{"compound": "ZnCo4FeO8", "space_group": "R3m", "method": "PBE+U", "remark": "doubtful: it includes the strain energy of another functional's geometry", "mixing energy relative to Fe5ZnO8 and Co5ZnO8 in the F-43m structure [meV/atom]": -14.88}